Task: estimate the HSE06+D3(BJ) result for ZrTiSe4 (P2/m) (-3% uniaxial strain along [010]).
Answer: DOS within ~0.2 eV of EF 0.073 states/eV per atom, E_strain 8.004 meV/atom and uniaxial stress (+ tensile, − compressive) -3.817 GPa

Task: estimate the r2SCAN result for La3Ni2O6 (I4/mmm) (+2.4% biaxial strain in the (001) plane).
Answer: E_strain 15.88 meV/atom and mean in-plane stress σ∥ (positive = tensile) 7.725 GPa